First-principles data

compound & functional & remark & E_seg relative to the most stable bulk Nb site (negative = bound) [eV] \\
\hline
O diffusion along the bcc Nb Σ5[001](210) STGB & RPBE & the same calculation in r2SCAN missed its lab check & -0.38 \\